harmonic transition-state theory on RPBE//rev-vdW-DF2 predicts that decomposition of adsorbed SiCl(CH3)3 to adsorbed SiCl(CH3)2 and adsorbed CH3 on the Mo(110) surface (remark: the path may rise further; only an estimate, as no saddle converged; a reactant or product has no intact minimum; further bonds break past the saddle; the reactant is unbound in this method, so this means little) has a log10 k_f(200 °C) in s⁻¹ of 3.6, a log10 k_f(300 °C) in s⁻¹ of 5.0 and a log10 k_f(400 °C) in s⁻¹ of 6.0.
harmonic transition-state theory on optB88-vdW//rev-vdW-DF2 gives dissociation of adsorbed SiClI into adsorbed SiI and an adsorbed Cl atom on Ni-terminated δ-Ni2Si(100) (axes b < a < c) (remark: the same calculation in rev-vdW-DF2 missed its lab check on barriers; an adsorbate has partly split) a log10 k_f(200 °C) in s⁻¹ of 4.9, a log10 k_f(300 °C) in s⁻¹ of 6.2 and a log10 k_f(400 °C) in s⁻¹ of 7.1.
harmonic transition-state theory on rev-vdW-DF2 gives the reaction Ru(tmm)(CO)3* → Ru(CH2C(CH)CH2)(CO)3* + H* on Ru/Si-terminated CsCl-type RuSi(110) precovered with 2.4 tmm per nm² (1.7 nm² cell, tmm: trimethylenemethane) (remark: this method missed its lab check on clean surfaces' barriers; may be too fast, as any rise to the separated fragments isn't counted) a log10 k_f(200 °C) in s⁻¹ of 0.8, a log10 k_f(300 °C) in s⁻¹ of 2.8, a log10 k_f(400 °C) in s⁻¹ of 4.2 and a log10 of the reactive sticking coefficient at 300 °C, neglecting site blocking by the layer of -9.6.
harmonic transition-state theory on rev-vdW-DF2 gives RuF2* + H* → RuF* + HF* on Al-terminated RuAl(100) (remark: this method missed its lab check on barriers; only an estimate, as no saddle converged) a log10 k_fwd (s⁻¹ per site, unit coverages) at 200 °C of -3.5, a log10 k_fwd (s⁻¹ per site, unit coverages) at 300 °C of -0.4, a log10 k_fwd (s⁻¹ per site, unit coverages) at 400 °C of 1.8 and a log10(k_rev/s⁻¹) at 300 °C, per site at unit coverages of 11.4.
harmonic transition-state theory on r2SCAN+rVV10//rev-vdW-DF2 gives Mo(PF3)* dissociation to Mo* + PF3* over Si-terminated Mo3Si(110) (remark: the same calculation in rev-vdW-DF2 missed its lab check on barriers; no saddle was found on the path) a log10 k_f(200 °C) in s⁻¹ of 0.6, a log10 k_f(300 °C) in s⁻¹ of 3.1, a log10 k_f(400 °C) in s⁻¹ of 4.9 and a log10(k_rev/s⁻¹) at 300 °C, per site at unit coverages of 2.8.
harmonic transition-state theory on r2SCAN+rVV10//rev-vdW-DF2 gives the splitting of Ta(CH3)2Cl2* into Ta(CH3)Cl2* and CH3* on the Al3Ta(110) surface with aluminum as the outermost layer (remark: the same calculation in rev-vdW-DF2 missed its lab check on barriers) a log10 k_f(200 °C) in s⁻¹ of 6.2, a log10 k_f(300 °C) in s⁻¹ of 7.5, a log10 k_f(400 °C) in s⁻¹ of 8.3 and a log10(k_rev/s⁻¹) at 300 °C, per site at unit coverages of 8.0.
harmonic transition-state theory on optB88-vdW//rev-vdW-DF2 gives the dissociation of adsorbed CH3Cl into adsorbed CH3 and Cl on Mo/N-terminated β-Mo2N(001) (remark: the same calculation in rev-vdW-DF2 missed its lab check on barriers) a log10 k_f(200 °C) in s⁻¹ of 10.2, a log10 k_f(300 °C) in s⁻¹ of 10.9, a log10 k_f(400 °C) in s⁻¹ of 11.4, a log10(k_rev/s⁻¹) at 300 °C, per site at unit coverages of -5.3 and a log10 of the reactive sticking probability at 300 °C of 0.0.
harmonic transition-state theory on optB88-vdW//rev-vdW-DF2 predicts that the reaction Ru(tmm)(CO)3* + O* → Ru(CH2C(CH)CH2)(CO)3* + OH* on Ru(0001) precovered with 10.1 O per nm² (1.59 nm² cell, tmm: trimethylenemethane) (remark: the same calculation in rev-vdW-DF2 missed its lab check on clean surfaces' barriers; may be too fast, as any rise to the separated fragments isn't counted) has a log10 k_fwd (s⁻¹ per site, unit coverages) at 200 °C of -3.9, a log10 k_fwd (s⁻¹ per site, unit coverages) at 300 °C of -1.0 and a log10 k_fwd (s⁻¹ per site, unit coverages) at 400 °C of 1.1.
harmonic transition-state theory on r2SCAN+rVV10//rev-vdW-DF2 predicts that the reaction Mo(N(CH3)2)3* → Mo(N(CH3)2)2* + N(CH3)2* on Si-terminated hexagonal MoSi2(10-11) (remark: the same calculation in rev-vdW-DF2 missed its lab check on barriers; the saddle has no imaginary mode on a rigid slab) has a log10 k_f(200 °C) in s⁻¹ of 11.4, a log10 k_f(300 °C) in s⁻¹ of 11.6, a log10 k_f(400 °C) in s⁻¹ of 11.8 and a log10(k_rev/s⁻¹) at 300 °C, per site at unit coverages of 2.5.
harmonic transition-state theory on optB88-vdW//rev-vdW-DF2 gives the reaction CH3CH2CHCH2* → CH3CHCHCH2* + H* on Ir(111) (remark: the same calculation in rev-vdW-DF2 missed its lab check on barriers) a log10 k_f(200 °C) in s⁻¹ of 7.9, a log10 k_f(300 °C) in s⁻¹ of 8.8, a log10 k_f(400 °C) in s⁻¹ of 9.4, a log10(k_rev/s⁻¹) at 300 °C, per site at unit coverages of 4.4 and a log10 of the reactive sticking probability at 300 °C of 0.0.
harmonic transition-state theory on optB88-vdW//rev-vdW-DF2 gives the reaction AlCpCl* → Al(Cp)* + Cl* on Al-terminated Al3Ti(110) (remark: the same calculation in rev-vdW-DF2 missed its lab check on barriers) a log10 k_f(200 °C) in s⁻¹ of 9.4, a log10 k_f(300 °C) in s⁻¹ of 10.0, a log10 k_f(400 °C) in s⁻¹ of 10.4 and a log10(k_rev/s⁻¹) at 300 °C, per site at unit coverages of 12.1.
harmonic transition-state theory on rev-vdW-DF2 predicts that the reaction cyclo[C(CHC)CHCHCHCH]* → CHCHCHC(CH)CHC* on Rh(111) precovered with 4.0 CO per nm² (1.01 nm² cell) (remark: this method missed its lab check on clean surfaces' barriers) has a log10 k_f(200 °C) in s⁻¹ of 1.2, a log10 k_f(300 °C) in s⁻¹ of 3.3, a log10 k_f(400 °C) in s⁻¹ of 4.7 and a base-10 logarithm of the reverse reaction rate constant in s⁻¹ at 300 °C of 8.8.